DFT results

Calculations on Nb_Zr in ZrSiC₂ (space group P3m1, #156) (substitution level 1/9) with r2SCAN+D3(BJ)-ATM+SOC yield a calculated max. energy gap near EF of 0.954 eV and a calculated energy separation between the highest filled and lowest empty states of 0.000 eV.